formula; space group; method; near-Fermi-level density of states (DOS, window half-width ≈ 0.2 eV) [states/eV per atom]; Hill shear modulus [GPa]; VRH-averaged elastic modulus E [GPa]; VRH Poisson's ratio; speed of sound (longitudinal, polycrystalline) [km/s]; isotropic aggregate VS [km/s]
lutetium carbide (LuC₂); C2/c; r²SCAN; 0.249; 49.16; 128.4; 0.306; 4.536; 2.398